V6O7F5 in P1, No. 1 by r²SCAN+U and HSE06 → strongest IR peak position 548 1/cm, integrated intensity of the strongest infrared absorption band 1034 km/mol, summed IR intensity ΣI_IR 17981 km/mol, ω_LO,max 785 1/cm
type-II clathrate Si by r²SCAN → strongest IR peak position 272 1/cm, integrated intensity of the strongest infrared absorption band 0.36 km/mol, summed IR intensity ΣI_IR 0.77 km/mol, ω_LO,max 477 1/cm [experimental value: Si (diamond, Fd-3m): zone-centre LO phonon = 520 cm⁻¹ (degenerate with TO, Raman)]
Na3Nd(BO3)2 in P21/c, No. 14 by r²SCAN → strongest IR peak position 1299 1/cm, integrated intensity of the strongest infrared absorption band 1576 km/mol, summed IR intensity ΣI_IR 7143 km/mol, ω_LO,max 1399 1/cm
Zn3InGaO6 in R3m, No. 160 by r²SCAN → strongest IR peak position 350 1/cm, integrated intensity of the strongest infrared absorption band 1647 km/mol, summed IR intensity ΣI_IR 6121 km/mol, ω_LO,max 639 1/cm
Na5CoO2S in P4/mmm, No. 123 by r²SCAN and HSE06 → strongest IR peak position 757 1/cm, integrated intensity of the strongest infrared absorption band 875 km/mol, summed IR intensity ΣI_IR 2226 km/mol, ω_LO,max 816 1/cm
Cs2PtH4 in P42/mnm, No. 136 by r²SCAN → strongest IR peak position 1652 1/cm, integrated intensity of the strongest infrared absorption band 1764 km/mol, summed IR intensity ΣI_IR 3713 km/mol, ω_LO,max 1707 1/cm
CsYZnTe3 in Cmcm, No. 63 by r²SCAN+rVV10 and r²SCAN → strongest IR peak position 146 1/cm, integrated intensity of the strongest infrared absorption band 345 km/mol, summed IR intensity ΣI_IR 983 km/mol, ω_LO,max 203 1/cm
ZnSe2O5 in Pbcn by r²SCAN → strongest IR peak position 703 1/cm, integrated intensity of the strongest infrared absorption band 960 km/mol, summed IR intensity ΣI_IR 5285 km/mol, ω_LO,max 895 1/cm
Sr2YMoO6 in C2/m, No. 12 by r²SCAN+U and HSE06 → strongest IR peak position 535 1/cm, integrated intensity of the strongest infrared absorption band 2042 km/mol, summed IR intensity ΣI_IR 12410 km/mol, ω_LO,max 759 1/cm
SrGa3Al9O19 in P63/mmc, No. 194 by r²SCAN → strongest IR peak position 594 1/cm, integrated intensity of the strongest infrared absorption band 3934 km/mol, summed IR intensity ΣI_IR 24301 km/mol, ω_LO,max 867 1/cm
Pr3Si2S8Br in C2/c, No. 15 by r²SCAN → strongest IR peak position 548 1/cm, integrated intensity of the strongest infrared absorption band 776 km/mol, summed IR intensity ΣI_IR 5801 km/mol, ω_LO,max 577 1/cm
Gd2Te4O11 in C2/c, No. 15 by r²SCAN and HSE06 → strongest IR peak position 560 1/cm, integrated intensity of the strongest infrared absorption band 1965 km/mol, summed IR intensity ΣI_IR 14830 km/mol, ω_LO,max 817 1/cm
CuMgP2O7 in P-1, No. 2 by r²SCAN and HSE06 → strongest IR peak position 1144 1/cm, integrated intensity of the strongest infrared absorption band 1612 km/mol, summed IR intensity ΣI_IR 8165 km/mol, ω_LO,max 1266 1/cm
Ba3Ti2O7 in Fmm2, No. 42 by r²SCAN → strongest IR peak position 319 1/cm, integrated intensity of the strongest infrared absorption band 4171 km/mol, summed IR intensity ΣI_IR 16867 km/mol, ω_LO,max 657 1/cm
Ba2(Se2O5)(SeO3) in P-1 by r²SCAN → strongest IR peak position 529 1/cm, integrated intensity of the strongest infrared absorption band 883 km/mol, summed IR intensity ΣI_IR 6274 km/mol, ω_LO,max 876 1/cm
delta-GeS2 by r²SCAN+rVV10 and r²SCAN → strongest IR peak position 374 1/cm, integrated intensity of the strongest infrared absorption band 229 km/mol, summed IR intensity ΣI_IR 699 km/mol, ω_LO,max 433 1/cm
Rb3AuGe4 in Pmmn, No. 59 by r²SCAN → strongest IR peak position 96 1/cm, integrated intensity of the strongest infrared absorption band 71.0 km/mol, summed IR intensity ΣI_IR 293 km/mol, ω_LO,max 264 1/cm
HfTiS4 in C2/m by r²SCAN+rVV10 and r²SCAN → strongest IR peak position 129 1/cm, integrated intensity of the strongest infrared absorption band 1884 km/mol, summed IR intensity ΣI_IR 6361 km/mol, ω_LO,max 363 1/cm
MgIn2TiO6 in R3, No. 146 by r²SCAN → strongest IR peak position 407 1/cm, integrated intensity of the strongest infrared absorption band 2322 km/mol, summed IR intensity ΣI_IR 9747 km/mol, ω_LO,max 707 1/cm
Mn2Fe(CN)6 in P-31m, No. 162 by r²SCAN and HSE06 → strongest IR peak position 2048 1/cm, integrated intensity of the strongest infrared absorption band 4053 km/mol, summed IR intensity ΣI_IR 10114 km/mol, ω_LO,max 2108 1/cm
Sr5SnSe6 in C2/m, No. 12 by r²SCAN+rVV10 and r²SCAN → strongest IR peak position 149 1/cm, integrated intensity of the strongest infrared absorption band 458 km/mol, summed IR intensity ΣI_IR 2837 km/mol, ω_LO,max 202 1/cm
V(PO4)F in P-1, No. 2 by r²SCAN+U and HSE06 → strongest IR peak position 894 1/cm, integrated intensity of the strongest infrared absorption band 2010 km/mol, summed IR intensity ΣI_IR 11325 km/mol, ω_LO,max 1241 1/cm
Ba2CoUO6 in Fm-3m by r²SCAN+U and HSE06 → strongest IR peak position 550 1/cm, integrated intensity of the strongest infrared absorption band 4533 km/mol, summed IR intensity ΣI_IR 8028 km/mol, ω_LO,max 675 1/cm
LaP7 in P21/c, No. 14 by r²SCAN → strongest IR peak position 137 1/cm, integrated intensity of the strongest infrared absorption band 123 km/mol, summed IR intensity ΣI_IR 1033 km/mol, ω_LO,max 486 1/cm
magnesiotaaffeite-2N'2S (Mg3BeAl8O16) by r²SCAN → strongest IR peak position 489 1/cm, integrated intensity of the strongest infrared absorption band 7145 km/mol, summed IR intensity ΣI_IR 20179 km/mol, ω_LO,max 986 1/cm
Al2BiAs in I-42d by r²SCAN+rVV10 and r²SCAN → strongest IR peak position 336 1/cm, integrated intensity of the strongest infrared absorption band 576 km/mol, summed IR intensity ΣI_IR 1179 km/mol, ω_LO,max 360 1/cm
ZnBeSe2 in Pmc21, No. 26 by r²SCAN → strongest IR peak position 416 1/cm, integrated intensity of the strongest infrared absorption band 401 km/mol, summed IR intensity ΣI_IR 1356 km/mol, ω_LO,max 547 1/cm
CuCoAs2O7 in P1, No. 1 by r²SCAN+U and HSE06 → strongest IR peak position 772 1/cm, integrated intensity of the strongest infrared absorption band 1168 km/mol, summed IR intensity ΣI_IR 6849 km/mol, ω_LO,max 989 1/cm
MgCoTeO6 in P-31c, No. 163 by r²SCAN+U and HSE06 → strongest IR peak position 450 1/cm, integrated intensity of the strongest infrared absorption band 2511 km/mol, summed IR intensity ΣI_IR 6379 km/mol, ω_LO,max 749 1/cm
defect chalcopyrite ZnGa2Se4 by r²SCAN → strongest IR peak position 234 1/cm, integrated intensity of the strongest infrared absorption band 430 km/mol, summed IR intensity ΣI_IR 1348 km/mol, ω_LO,max 273 1/cm
Co3TeO6 in R3 by r²SCAN+U and HSE06 → strongest IR peak position 430 1/cm, integrated intensity of the strongest infrared absorption band 1788 km/mol, summed IR intensity ΣI_IR 6002 km/mol, ω_LO,max 703 1/cm
Ca2ScWO6 in P21/c, No. 14 by r²SCAN+U and HSE06 → strongest IR peak position 236 1/cm, integrated intensity of the strongest infrared absorption band 1267 km/mol, summed IR intensity ΣI_IR 12162 km/mol, ω_LO,max 763 1/cm